DFT results

formula; symmetry; system; functional; average DOS within approximately ±0.4 eV of the Fermi level [states/eV per atom]
WSiC2; P3m1; V_W^× defect (site 2 of 2), 32-atom supercell; AM05; 0.302